CaSc$_{2}$In$_{3}$ (No. 123) was studied in PBEsol, where its formation energy from the elements equals -0.5 eV/atom. Within MACE-MPA-0+D3(BJ) (machine-learned potential), In3Ga3P2SbAs3 (P1) is found to have a bulk modulus B of 64 GPa. Within HSE03, Ca$_{2}$Pd$_{6}$Ge$_{3}$ (No. 157) is found to have a density of states within about 0.4 eV of the Fermi energy of 0.387 states/eV per atom. Ba$_{2}$Sr$_{8}$Mg (110) (No. 12) (12.1 Å slab) was studied in r2SCAN+SOC, where its calculated band-gap energy equals 0.0 eV. hexagonal Laves phase TaV$_{2}$ (10$\bar{1}$0) (8.7 Å slab) was studied in r²SCAN, where its specific surface energy equals 3.0 J/m2. The (100) surface of In5P2As3 (C2) (4.7 Å film) was studied in r²SCAN, where its specific surface energy equals 1.0 J/m2. Within HSE06, Pb$_{3}$Sn$_{2}$SeTe$_{4}$ (110) (No. 139) (6.3 Å slab) is found to have an E$_{vac}$ − E$_{VBM}$ of 4.3 eV. A neutral silicon antisite on the copper site in Cu$_{2}$MnSiS$_{4}$ (No. 31) (vs. pure elements, 32 atoms/cell) was studied in HSE06 (remark: doubtful: it includes the strain energy of another functional's geometry), where its E$_{f}$ equals 3.3 eV.